Simulation summary

When the reaction O-H* + SiI4 → O-SiI3* + HI (first ligand exchange) on hydroxylated monoclinic HfO2(-111), with 2.3 terminal OH and 2.3 bridging OH per nm² (1.31 nm² cell) is calculated with RPBE//r²SCAN+rVV10 (remark: not checked against measurements; the reference surface relaxed to a lower form; the surface rearranged as it relaxed), the E_rxn (non-interacting reactants to non-interacting products) is -0.17 eV, the energy of the adsorbed products relative to the separated reactants, prior to desorption is 0.01 eV and the ΔE for desorption of the volatile product is -0.17 eV.
When C2H5* → CH3* + CH2* on the Mo/Si-terminated tetragonal MoSi2(110) surface is calculated with rev-vdW-DF2 (remark: not checked against measurements), the reaction energy at infinite separation of the adsorbed species is -0.04 eV.
When the reaction Si-O + HBr → Si-Br + H-O of one molecule with one Si-O bond in MgSiO3 glass (lowest found in a search over such bonds) is calculated with rev-vdW-DF2 on r²SCAN+rVV10 geometries (remark: the same calculation in r2SCAN+rVV10 missed its lab check on reaction energies; a learned potential made the glass; the search is unsure in glasses with a metal; the attacked bond doesn't fully break), the overall reaction energy from the free gas molecule and guest-free glass to the product (negative if downhill) is 0.65 eV.
When chlorine transfer from SiCl2I* to the Sc/Si-terminated ScSi(010) surface (c < a < b axis convention) to give SiClI* and Cl* is calculated with optB88-vdW//rev-vdW-DF2 (remark: not checked against measurements), the reaction energy at infinite separation of the adsorbed species is -0.89 eV.
We ran rev-vdW-DF2 on SiH2Cl2* dissociating to SiH2Cl* + Cl* on Ni/Si-terminated NiSi(111) at 0.6 iPr-dad/nm² (1.54 nm² cell, iPr-dad: 1,4-diisopropyl-1,4-diazabutadiene) (remark: not checked against measurements) and found that its reaction energy at infinite separation of the adsorbed species is -1.41 eV.
We ran rev-vdW-DF2 on Si2H6* → 2 SiH3* on Si-terminated NbSi2(10-12) with 5.2 nm⁻² of preadsorbed I (1.53 nm² cell) (remark: not checked against measurements; the surface itself rearranges; an adsorbed state may be short-lived; the layer rearranges into a higher form than its reference, and a lower one may exist) and found that its reaction energy at infinite separation of the adsorbed species is -1.00 eV.
We ran r²SCAN+rVV10 on the etch step *Ru + *F → RuF(g) (the Ru is an adatom, and takes F from the terrace) on RuAl(110) with 1.0 fluorine atoms per square nanometre on the terrace (1.00 nm² cell) (remark: not checked against measurements; r2SCAN+rVV10's magnetism here may be an artefact; the open-shell product is less sure) and found that its reaction energy to the separated products is 5.43 eV.
We ran rev-vdW-DF2 on the elementary step SiH3Cl* → SiH3* + Cl* on the Si termination of Mo3Si(110) at 17.7 nm⁻² F precoverage (1.35 nm² cell) (remark: not checked against measurements; the surface itself rearranges; the layer rearranges into a higher form than its reference, and a lower one may exist) and found that its reaction energy at infinite separation of the adsorbed species is 2.46 eV.
We ran rev-vdW-DF2 on cleavage of a bond to H in SiH2N(C(CH3)(NCH3))(CH3)* forming SiHN(C(CH3)(NCH3))(CH3)* and H* on CoSi2(110) terminated by a mixed Co/Si layer (remark: not checked against measurements) and found that its reaction energy at infinite separation of the adsorbed species is 0.07 eV.
We ran optB88-vdW//rev-vdW-DF2 on the reaction Hf(NH3)F* → HfF* + NH3* on Hf/N-terminated HfN(100) (remark: this method puts whole depositions too far uphill) and found that its reaction energy at infinite separation of the adsorbed species is 0.07 eV.
When the elementary step CHCHC* + * → CHC* + CH* on Al-terminated Ni2Al3(10-11) is calculated with r²SCAN+rVV10//rev-vdW-DF2 (remark: not checked against measurements), the reaction energy at infinite separation of the adsorbed species is -0.52 eV.
We ran optB88-vdW//rev-vdW-DF2 on the reaction Al(MeCp)I2* → Al(MeCp)I* + I* on Al-terminated D023-ZrAl3(110) (remark: this method puts whole depositions too far uphill) and found that its reaction energy at infinite separation of the adsorbed species is -0.28 eV.
When the etch step (*O)2SiF2 + CF2(g) → (*O)SiF2-CF2-*O (CF2 inserting into the Si-O back bond; once the site has reacted with 1 HF) on a-SiO2 (4.1 F/nm²) (at a site with one Si that starts bonded to F at 1.56, F at 1.57, O at 1.60 and O at 1.60 Å, whose 1.60 Å bond breaks, 1.45 nm² cell) is calculated with RPBE//r²SCAN+rVV10 (remark: not checked against measurements; an adsorbed atom ends beneath the surface; one patch of a glass that a learned potential made; one site of one small amorphous model; the surface is metastable, as it has a lower form), the net energy change from non-interacting reactants to product at the preferred site among those tested is -0.40 eV.
We ran RPBE//r²SCAN+rVV10 on the etch step (*Ge)2GeBr2 + Br(g) → (*Ge)GeBr3 + *Ge• (Br• breaking the Ge-Ge back bond; once the site has reacted with 1 HBr) on (111) surface of germanium with one H atop every top-layer Ge atom (1.25 nm² cell) (remark: not checked against measurements; its electronic state is in doubt; without the halogen atom's spin-orbit coupling) and found that its product energy with respect to the separated reactants is -1.21 eV.
We ran r²SCAN+rVV10//rev-vdW-DF2 on cleavage of H2O2* to 2 OH* on Rh(111) at 1.9 EtCp nm⁻² precoverage (1.57 nm² cell) (remark: not checked against measurements; the slab's lower magnetic state isn't used) and found that its reaction energy at infinite separation of the adsorbed species is -3.19 eV.
When the etch step *NH2 + *NH → *N + NH3(g) (NH3 forming from NH2 and a neighbouring NH; once the site has reacted with 3 HCl) on clean β-Mo2N(001) (1.44 nm² cell) is calculated with r²SCAN+rVV10 (remark: not checked against measurements; its electronic state is in doubt; r2SCAN+rVV10's magnetism here may be an artefact; the initial surface may have a lower form; the surface is metastable, as it has a lower form), the surface reaction energy before product desorption is 0.14 eV.
We ran r²SCAN+rVV10//rev-vdW-DF2 on dissociation of adsorbed Ni(CH3CH(CH3)NCHCHNC(CH3)CH3) into Ni* and CH3CH(CH3)NCHCHNC(CH3)CH3* on Ni(111) (remark: this method puts whole depositions too far uphill) and found that its reaction energy at infinite separation of the adsorbed species is 0.34 eV.
When the Al(CH3)3I* fragmentation step giving Al(CH3)2I* + CH3* on an Mo(111) slab is calculated with RPBE//rev-vdW-DF2 (remark: this method puts whole depositions too far uphill), the reaction energy at infinite separation of the adsorbed species is -1.48 eV.
We ran r²SCAN on r²SCAN+rVV10 geometries on the reaction Si-H + CH3OH → Si-OCH3 + H2 of one molecule with one Si-H bond in a-SiC:H with 42 at.% H (modeled as Si40C44H60) (at one 1.49 Å bond picked for a low transition state, with the attacked Si bonded to 1 H and 3 C, and the leaving H to 1 Si) (remark: the same calculation in r2SCAN+rVV10 missed its lab check on reaction energies; the glass is a bond-switching model) and found that its ΔE_r (free gas + empty glass → reacted glass + free gaseous byproduct, < 0 if favorable) is -0.66 eV.
We ran HSE06-D3(BJ)//r²SCAN+rVV10 with a CCSD(T) cluster correction on the etch step (*C)3Si• + CCl4(g) → (*C)3SiCl + CCl3(g) (the dangling bond taking Cl from CCl4) on H-terminated 4H-SiC(0001) (one H per surface Si atom) (0.98 nm² cell) (remark: not checked against measurements; on the hexagonally stacked one of this polytype's two terraces) and found that its E_rxn (non-interacting products minus non-interacting reactants) is -2.06 eV, its ΔE (separated reactants → adsorbed products) is -2.41 eV and its energy required to desorb the volatile reaction product is 0.35 eV.
When the reaction Hf-O + H2 → Hf-H + H-O of one molecule with one Hf-O bond in La2Hf2O7 glass (at one 2.15 Å bond picked for a low transition state and for a low product, with the attacked Hf bonded to 6 O, and the leaving O to 2 Hf and 2 La at angles of 90°, 123° and 126° to the bond) is calculated with r²SCAN+rVV10 (remark: this method missed its lab check on reaction energies; a learned potential made the glass; other bonds change too; the search is unsure in glasses with a metal; the energy may include a settling of the glass), the overall reaction energy from the free gas molecule and guest-free glass to the product (negative if downhill) is -0.02 eV.
When the reaction P-O + HCl → P-Cl + H-O of one molecule with one P-O bond in borophosphosilicate glass with three B and two P to 14 Si (modelled as Si28B6P4O75) (at one 1.57 Å bond picked as typical, with the attacked P bonded to 4 O, and the leaving O to 1 P and 1 Si at an angle of 123° to the bond) is calculated with PBE0-D3(BJ) on r²SCAN+rVV10 geometries (remark: the same calculation in r2SCAN+rVV10 missed its lab check on reaction energies; the glass is a bond-switching model), the overall reaction energy from the free gas molecule and guest-free glass to the product (negative if downhill) is 0.77 eV.
We ran r²SCAN+rVV10//rev-vdW-DF2 on the reaction AlH2(hfac)* → AlH(hfac)* + H* on Al/Cu-terminated θ-CuAl2(101) (hfac: hexafluoroacetylacetonate) (remark: this method puts whole depositions too far uphill) and found that its reaction energy at infinite separation of the adsorbed species is -0.38 eV.
When the reaction Me-amd* → CH3NC(CH3)NCH2* + H* on Al-terminated NiAl(100) (Me-amd: N,N'-dimethylacetamidinate) is calculated with optB88-vdW//rev-vdW-DF2 (remark: not checked against measurements), the reaction energy at infinite separation of the adsorbed species is -0.21 eV.
When the reaction Sr-O + NH3 → Sr-NH2 + H-O of one molecule with one Sr-O bond in SrTiO3 glass (at one 2.5 Å bond picked as typical, with the attacked Sr bonded to 8 O, and the leaving O to 1 Ti and 3 Sr at angles of 94°, 106° and 114° to the bond) is calculated with PBE0-D3(BJ) on r²SCAN+rVV10 geometries (remark: the same calculation in r2SCAN+rVV10 missed its lab check on reaction energies; a learned potential made the glass; other bonds change too; the search is unsure in glasses with a metal), the overall reaction energy from the free gas molecule and guest-free glass to the product (negative if downhill) is 1.39 eV.
When the reaction Si-O + NH3 → Si-NH2 + H-O of one molecule with one Si-O bond in ZrSiO4 glass (at one 1.64 Å bond picked for a low transition state, with the attacked Si bonded to 4 O, and the leaving O to 1 Si and 2 Zr at angles of 100° and 137° to the bond) is calculated with PBE0-D3(BJ) on r²SCAN+rVV10 geometries (remark: the same calculation in r2SCAN+rVV10 missed its lab check on reaction energies; a learned potential made the glass; other bonds change too; the search is unsure in glasses with a metal), the overall reaction energy from the free gas molecule and guest-free glass to the product (negative if downhill) is -0.15 eV.
When the reaction Zn-O + H2O → Zn-OH + H-O of one molecule with one Zn-O bond in ZnSnO3 glass (at one 2.06 Å bond picked as typical, with the attacked Zn bonded to 4 O, and the leaving O to 3 Zn and 1 Sn at angles of 86°, 109° and 118° to the bond) is calculated with r²SCAN+rVV10 (remark: this method missed its lab check on reaction energies; a learned potential made the glass; other bonds change too; the search is unsure in glasses with a metal), the overall reaction energy from the free gas molecule and guest-free glass to the product (negative if downhill) is 0.58 eV.
We ran ωB97M-V//r²SCAN+rVV10 on the ligand transfer F* + HBr → Br* + HF, which hands Br to a top Al atom (originally bonded to 5 F) on α-AlF3(01-12), five-coordinated site (1.92 nm² cell) (remark: not checked against measurements; the ligand ends on another atom) and found that its E(separated products) − E(most strongly bound state found) is 1.51 eV.
We ran RPBE//rev-vdW-DF2 on the decomposition of surface-bound O3 to surface-bound O2 and O on Ru(0001) with 5.9 coadsorbed Cl atoms per nm² (1.02 nm² cell) (remark: not checked against measurements; an adsorbed state may be short-lived; it may split as it lands) and found that its reaction energy at infinite separation of the adsorbed species is -2.60 eV.
When the surface reaction Si2H6(ads) → 2 SiH3(ads) on Si-terminated C54-TiSi2(111) with 1.7 C6H6 per nm² coadsorbed (1.82 nm² cell) is calculated with rev-vdW-DF2 (remark: not checked against measurements; an adsorbed state may be short-lived; it may split as it lands), the reaction energy at infinite separation of the adsorbed species is -0.32 eV.
When the reaction SiF3N(CH3)2* → N(CH3)2* + SiF3* on Si-terminated HfSi(210) (axes b < c < a) is calculated with r²SCAN+rVV10//rev-vdW-DF2 (remark: not checked against measurements), the reaction energy at infinite separation of the adsorbed species is -0.07 eV.
When the reaction C=C + HCl → C(Cl)-CH of one molecule with one C=C bond in amorphous carbon hydrogenated to 36 at.% H (model composition C96H54) (at one 1.34 Å bond picked for a low transition state, with the attacked C bonded to 3 C, and the double bond's other C to 1 H and 2 C at angles of 110° and 126° to the bond) is calculated with rev-vdW-DF2 on r²SCAN+rVV10 geometries (remark: the same calculation in r2SCAN+rVV10 missed its lab check on reaction energies; the glass is a bond-switching model), the overall reaction energy from the free gas molecule and guest-free glass to the product (negative if downhill) is -0.57 eV.